Simulation summary

crystal	system	method	remark	potential step at a hole density of 10×10¹³ cm⁻² [mV]	potential step at a hole density of 3×10¹³ cm⁻² [mV]	potential step at a hole density of 1×10¹³ cm⁻² [mV]	electrostatic potential difference across the undoped stack [mV]	electrostatic potential step at n_e = 1×10¹³ cm⁻² [mV]	electrostatic potential step at n_e = 3×10¹³ cm⁻² [mV]
a CuInP2S6-type monolayer of CuGaP2S6 in its polar form	the polar form is taken with its dipole pointing up, doped by two symmetric gates, carriers at 300 K, atoms held fixed, steps are vacuum above minus below, each extrapolated to the plane midway between the outermost atoms	PBEsol with spin-orbit coupling	not checked against measurements	464.6	452.8	445.7	439.3	429.3	410.0